ordered Cd₀.₆Zn₀.₄S₀.₂Te₀.₈ (Imm2) by PBEsol -> bulk modulus K 48 GPa
W-Ru-Ir compound WRuIr₂ (Cmcm) by PET-MAD-S 1.6 (machine-learned potential) -> bulk modulus K 281 GPa
Ta2MoNi (P4/mmm) by PET-OMat-S (machine-learned potential) -> bulk modulus K 207 GPa
Co₃PtGeSi₃ (R3) by PET-OMat-S (machine-learned potential) -> bulk modulus K 191 GPa
La₂AsTe (P4/mmm) by PBEsol -> bulk modulus K 68 GPa
cobalt aluminum antimonide CoAlSb (F4̄3m) by PBEsol -> bulk modulus K 133 GPa
CuAgAl₂Se₂Te₂ (P1) by PBEsol -> bulk modulus K 60 GPa
Pt-Co-Pd compound PtCo₂Pd (P4mm) by PBEsol -> bulk modulus K 237 GPa
SrCaN12 (F222) by rev-vdW-DF2 -> bulk modulus K 45 GPa
Sc-Li-Cu compound Sc₄LiCu (Cmmm) by PBEsol -> bulk modulus K 61 GPa
titanium tantalum zinc carbide TiTaZnC (R3m) by PBEsol -> bulk modulus K 160 GPa
Sr-Ru-Zn compound SrRuZn (P6̄m2) by HSE06 -> bulk modulus K 59 GPa
lanthanum manganese niobium oxide LaMnNbO₆ (P312) by PET-OMat-S (machine-learned potential) -> bulk modulus K 136 GPa
scandium titanium rhodium germanide ScTiRh₄Ge₄ (Cmmm) by PBEsol -> bulk modulus K 164 GPa
V-Ni compound VNi₂ (Cmcm) by SevenNet-0 (machine-learned potential) -> bulk modulus K 223 GPa
Sr5BaO6 (C2/m) by rigid-ion Morse (force field) -> bulk modulus K 72 GPa